DFT results

[harmonic transition-state theory on optB88-vdW//rev-vdW-DF2] CH₂NCH₂* dissociating to CH₂NCH* + H* on Al/Cu-terminated η2-CuAl(001) (b < c < a) (remark: the same calculation in rev-vdW-DF2 missed its lab check on barriers; only an estimate, as no saddle converged): log10 k_fwd (s⁻¹) at 200 °C = 4.0, log10 k_fwd (s⁻¹) at 300 °C = 5.6, log10 k_fwd (s⁻¹) at 400 °C = 6.7, log10 of the reverse reaction rate per site in s⁻¹ at unit coverages and 300 °C = 8.3
[harmonic transition-state theory on RPBE//rev-vdW-DF2] reaction Mo(N(CH₃)₂)4* → Mo(N(CH₃)₂)3* + N(CH₃)₂* on Mo(321) precovered with 13.2 O per nm², 1.67 nm² cell (remark: the layer has a lower arrangement that the search missed): log10 k_fwd (s⁻¹) at 200 °C = 12.7, log10 k_fwd (s⁻¹) at 300 °C = 12.7, log10 k_fwd (s⁻¹) at 400 °C = 12.7, log10(sr) at 300 °C, with sr the reactive sticking coefficient without blocking by the layer = -10.2
[harmonic transition-state theory on rev-vdW-DF2] *C₂H₅ → *C₂H₄ + *H over Ir(100) (remark: this method missed its lab check on barriers): log10 k_fwd (s⁻¹) at 200 °C = 10.7, log10 k_fwd (s⁻¹) at 300 °C = 10.9, log10 k_fwd (s⁻¹) at 400 °C = 11.1, log10 of the reverse reaction rate per site in s⁻¹ at unit coverages and 300 °C = 5.5
[harmonic transition-state theory on rev-vdW-DF2] surface decomposition of CH₃CHCHC(CH₃)O* to CH₃CCHC(CH₃)O* + H* on the Al termination of Ni₂Al₃(101̄1) (remark: this method missed its lab check on barriers): log10 k_fwd (s⁻¹) at 200 °C = -2.0, log10 k_fwd (s⁻¹) at 300 °C = 0.6, log10 k_fwd (s⁻¹) at 400 °C = 2.4, log10 of the reverse reaction rate per site in s⁻¹ at unit coverages and 300 °C = 3.0, base-10 logarithm of the reactive sticking coefficient at 300 °C = 0.0
[harmonic transition-state theory on optB88-vdW//rev-vdW-DF2] reaction NiCp(NO)* → Ni(NO)* + (Cp)* on Ni/Si-terminated NiSi(111) precovered with 4.3 I per nm², 1.16 nm² cell (remark: the same calculation in rev-vdW-DF2 missed its lab check on clean surfaces' barriers; the layer rearranges into a higher form than its reference, and a lower one may exist; the saddle has no imaginary mode on a rigid slab; DFT didn't follow the whole path; the saddle is mainly another motion than the bond's breaking; may be too fast, as any rise to the separated fragments isn't counted; further bonds break past the saddle): log10 k_fwd (s⁻¹) at 200 °C = -5.2, log10 k_fwd (s⁻¹) at 300 °C = -2.2, log10 k_fwd (s⁻¹) at 400 °C = 0.0
[harmonic transition-state theory on rev-vdW-DF2] surface dissociation step CH₃CH(CH₃)NC(CH₂)NCH(CH₃)CH₃* + * → CH₃CH(CH₃)NC(CH)NCH(CH₃)CH₃* + H* on Co/Si-terminated CoSi₂(110) (remark: this method missed its lab check on barriers): log10 k_fwd (s⁻¹) at 200 °C = 7.4, log10 k_fwd (s⁻¹) at 300 °C = 8.4, log10 k_fwd (s⁻¹) at 400 °C = 9.1, log10 of the reverse reaction rate per site in s⁻¹ at unit coverages and 300 °C = 6.4
[harmonic transition-state theory on RPBE//rev-vdW-DF2] SiCl₂I₂* → SiClI₂* + Cl* elementary reaction on Si-terminated ZrSi₂ ((021) facet, axes c < a < b) (remark: the path may rise further; only an estimate, as no saddle converged; the reactant is unbound in this method, so this means little): log10 k_fwd (s⁻¹) at 200 °C = 11.4, log10 k_fwd (s⁻¹) at 300 °C = 11.5, log10 k_fwd (s⁻¹) at 400 °C = 11.5
[harmonic transition-state theory on rev-vdW-DF2] surface step Rh(acac)(CO)₂* → Rh(acac)(CO)* + CO* on Zn-precovered Rh(111) (15.9 Zn/nm²), 1.57 nm² cell, acac: acetylacetonate (remark: this method missed its lab check on clean surfaces' barriers; may be too fast, as any rise to the separated fragments isn't counted): log10 k_fwd (s⁻¹) at 200 °C = 5.3, log10 k_fwd (s⁻¹) at 300 °C = 6.6, log10 k_fwd (s⁻¹) at 400 °C = 7.6, base-10 logarithm of the reactive sticking coefficient at 300 °C = -3.8
[harmonic transition-state theory on r2SCAN+rVV10//rev-vdW-DF2] MoO₂Cl* → MoOCl* + O* on Si-terminated Mo₃Si(110) with 8.9 O nm⁻² preadsorbed, 1.35 nm² cell (remark: the same calculation in rev-vdW-DF2 missed its lab check on clean surfaces' barriers; the surface itself rearranges; the layer rearranges into a higher form than its reference, and a lower one may exist; the layer has a lower arrangement that the search missed; the barrier may be far too high, as the path may not begin at the reactant's lowest pose): log10 k_fwd (s⁻¹) at 200 °C = 6.7, log10 k_fwd (s⁻¹) at 300 °C = 7.8, log10 k_fwd (s⁻¹) at 400 °C = 8.6
[harmonic transition-state theory on RPBE//rev-vdW-DF2] the reaction Zr(C2H4)Br3* → ZrBr3* + C2H4* on Al-terminated D023-ZrAl3(110): log10 k_fwd (s⁻¹) at 200 °C = 6.2, log10 k_fwd (s⁻¹) at 300 °C = 7.4, log10 k_fwd (s⁻¹) at 400 °C = 8.3, log10 of the reverse reaction rate per site in s⁻¹ at unit coverages and 300 °C = 9.3
[harmonic transition-state theory on RPBE//rev-vdW-DF2] the reaction N2H4* → NH2NH* + H* on Ru(0001) precovered with 1.3 hfac per nm², 1.59 nm² cell, hfac: hexafluoroacetylacetonate: log10 k_fwd (s⁻¹) at 200 °C = 3.3, log10 k_fwd (s⁻¹) at 300 °C = 5.2, log10 k_fwd (s⁻¹) at 400 °C = 6.5, log10 of the reverse reaction rate per site in s⁻¹ at unit coverages and 300 °C = 0.9
[harmonic transition-state theory on rev-vdW-DF2] reaction MoH2Cp2* → MoH2(Cp)* + (Cp)* on Si-terminated tetragonal MoSi2(112) precovered with 3.0 (Cp) per nm², 1.65 nm² cell (remark: this method missed its lab check on clean surfaces' barriers; the saddle has no imaginary mode on a rigid slab; the search may have missed a lower arrangement of the layer; a lower path may have been missed; DFT didn't follow the whole path; may be too fast, as any rise to the separated fragments isn't counted): log10 k_fwd (s⁻¹) at 200 °C = -5.2, log10 k_fwd (s⁻¹) at 300 °C = -1.8, log10 k_fwd (s⁻¹) at 400 °C = 0.5, log10(sr) at 300 °C, with sr the reactive sticking coefficient without blocking by the layer = -12.6
[harmonic transition-state theory on r2SCAN+rVV10//rev-vdW-DF2] reaction AlI3* → AlI2* + I* on Al-terminated γ-TiAl(110) precovered with 8.8 Cl per nm², 1.37 nm² cell (remark: the same calculation in rev-vdW-DF2 missed its lab check on clean surfaces' barriers; the surface itself rearranges; the layer rearranges into a higher form than its reference, and a lower one may exist; the layer has a lower arrangement that the search missed; the search may have missed a lower arrangement of the layer; may include a further rebuilding of the surface; the layer is metastable; the slab's lower magnetic state isn't used; may be too fast, as any rise to the separated fragments isn't counted): log10 k_fwd (s⁻¹) at 200 °C = 5.5, log10 k_fwd (s⁻¹) at 300 °C = 6.8, log10 k_fwd (s⁻¹) at 400 °C = 7.6
[harmonic transition-state theory on rev-vdW-DF2] reaction Al(EtCp)Cl2* → Al(EtCp)Cl* + Cl* on Al/Ru-terminated RuAl(110) (remark: this method missed its lab check on barriers; an adsorbate's ring lies on the surface, and has nearly left its metal): log10 k_fwd (s⁻¹) at 200 °C = 8.5, log10 k_fwd (s⁻¹) at 300 °C = 9.2, log10 k_fwd (s⁻¹) at 400 °C = 9.7, log10 of the reverse reaction rate per site in s⁻¹ at unit coverages and 300 °C = 9.9
[harmonic transition-state theory on optB88-vdW//rev-vdW-DF2] the reaction CHCHCHC* → C2H2* + CHC* on Si/Ti-terminated C54-TiSi2(131) (axes a < b < c) (remark: the same calculation in rev-vdW-DF2 missed its lab check on barriers): log10 k_fwd (s⁻¹) at 200 °C = -5.5, log10 k_fwd (s⁻¹) at 300 °C = -2.2, log10 k_fwd (s⁻¹) at 400 °C = 0.2, log10 of the reverse reaction rate per site in s⁻¹ at unit coverages and 300 °C = 1.2
[harmonic transition-state theory on rev-vdW-DF2] reaction SiH3N(CH3)2* → N(CH3)2* + SiH3* on Si-terminated PtSi(011) (axes b < a < c) precovered with 3.8 N(CH3)2 per nm², 1.58 nm² cell (remark: this method missed its lab check on clean surfaces' barriers; may be too fast, as any rise to the separated fragments isn't counted): log10 k_fwd (s⁻¹) at 200 °C = 8.0, log10 k_fwd (s⁻¹) at 300 °C = 8.9, log10 k_fwd (s⁻¹) at 400 °C = 9.5